Computed values

Compound & Space group & Theory & Result & experiment \\
\hline
Fr2PdCl6 & #225 & r²SCAN & dE_g/dT at room temperature -1.18 meV/K; zero-point renormalization of the band gap -195 meV; total bandgap shift (zero-point + thermal) at room temperature -457 meV; thermal shift of the energy gap on going from 0 to 300 K -262 meV; directionally averaged high-frequency permittivity 3.30 & - \\
geikielite (MgTiO3) & #148 & r²SCAN & thermal expansion contribution to the band gap temperature coefficient at room temperature -0.05 meV/K; thermal-expansion term of the zero-point band-gap renormalisation -19 meV; implicit (lattice dilation) shift of Eg at room temperature from its static-lattice value -27 meV & - \\
β-Zr2O(PO4)2 & - & r²SCAN & thermal expansion contribution to the band gap temperature coefficient at room temperature 0.02 meV/K; thermal-expansion term of the zero-point band-gap renormalisation -26 meV; implicit (lattice dilation) shift of Eg at room temperature from its static-lattice value -19 meV & - \\
2H-CuGaO2 & - & r²SCAN & phonon-induced slope of Eg(T) at room temperature without thermal expansion -0.30 meV/K; electron-phonon zero-point renormalization of the band gap (fixed lattice) -223 meV; vibrational correction to the static bandgap at room temperature without lattice expansion -279 meV & - \\
HfAuIn & #216 & r²SCAN & thermal expansion contribution to the band gap temperature coefficient at room temperature -0.02 meV/K; thermal-expansion term of the zero-point band-gap renormalisation -2 meV; implicit (lattice dilation) shift of Eg at room temperature from its static-lattice value -5 meV & - \\
ordered Ga0.2Al0.8P & #44 & r²SCAN & dE_g/dT at room temperature -0.34 meV/K; zero-point renormalization of the band gap -86 meV; total bandgap shift (zero-point + thermal) at room temperature -152 meV; thermal shift of the energy gap on going from 0 to 300 K -66 meV; directionally averaged high-frequency permittivity 7.70 & - \\
ordered Cd0.125Zn0.875Se & #216 & r²SCAN & dE_g/dT at room temperature -0.37 meV/K; zero-point renormalization of the band gap -77 meV; total bandgap shift (zero-point + thermal) at room temperature -155 meV; thermal shift of the energy gap on going from 0 to 300 K -78 meV; directionally averaged high-frequency permittivity 6.40 & - \\
wurtzite-stannite Cu2HgGeS4 & Pmn21 & r²SCAN & dE_g/dT at room temperature -0.16 meV/K; zero-point renormalization of the band gap -66 meV; total bandgap shift (zero-point + thermal) at room temperature -88 meV; thermal shift of the energy gap on going from 0 to 300 K -22 meV; directionally averaged high-frequency permittivity 9.70 & - \\
ordered AlSb0.5As0.5 & #115 & r²SCAN & phonon-induced slope of Eg(T) at room temperature without thermal expansion -0.33 meV/K; electron-phonon zero-point renormalization of the band gap (fixed lattice) -57 meV; vibrational correction to the static bandgap at room temperature without lattice expansion -125 meV & - \\
Sr2YNbO6 & #14 & r²SCAN & thermal expansion contribution to the band gap temperature coefficient at room temperature -0.05 meV/K; thermal-expansion term of the zero-point band-gap renormalisation -14 meV; implicit (lattice dilation) shift of Eg at room temperature from its static-lattice value -22 meV & - \\
chalcopyrite MgSnSb2 & - & r²SCAN & thermal expansion contribution to the band gap temperature coefficient at room temperature -0.06 meV/K; thermal-expansion term of the zero-point band-gap renormalisation -15 meV; implicit (lattice dilation) shift of Eg at room temperature from its static-lattice value -23 meV & - \\
zinc blende AlP & #216 & r²SCAN & dE_g/dT at room temperature -0.34 meV/K; zero-point renormalization of the band gap -93 meV; total bandgap shift (zero-point + thermal) at room temperature -157 meV; thermal shift of the energy gap on going from 0 to 300 K -64 meV; directionally averaged high-frequency permittivity 7.30 & electronic permittivity 7.6 (cubic) \\
CuBSeS & #9 & r²SCAN & dE_g/dT at room temperature -0.06 meV/K; zero-point renormalization of the band gap -53 meV; total bandgap shift (zero-point + thermal) at room temperature -58 meV; thermal shift of the energy gap on going from 0 to 300 K -5 meV; directionally averaged high-frequency permittivity 8.40 & - \\
YAgO2 & P63/mmc & r²SCAN & dE_g/dT at room temperature -0.76 meV/K; zero-point renormalization of the band gap -342 meV; total bandgap shift (zero-point + thermal) at room temperature -495 meV; thermal shift of the energy gap on going from 0 to 300 K -153 meV; directionally averaged high-frequency permittivity 4.60 & - \\
ordered W0.875Mo0.125Se2 & #187 & r²SCAN & phonon-induced slope of Eg(T) at room temperature without thermal expansion -0.19 meV/K; electron-phonon zero-point renormalization of the band gap (fixed lattice) -27 meV; vibrational correction to the static bandgap at room temperature without lattice expansion -65 meV & - \\
Ga8SbAs7 & F-43m & r²SCAN & dE_g/dT at room temperature -0.34 meV/K; zero-point renormalization of the band gap -55 meV; total bandgap shift (zero-point + thermal) at room temperature -124 meV; thermal shift of the energy gap on going from 0 to 300 K -69 meV; directionally averaged high-frequency permittivity 12.40 & - \\
Zr2N2S & P63/mmc & r²SCAN & thermal expansion contribution to the band gap temperature coefficient at room temperature -0.01 meV/K; thermal-expansion term of the zero-point band-gap renormalisation -2 meV; implicit (lattice dilation) shift of Eg at room temperature from its static-lattice value -3 meV & - \\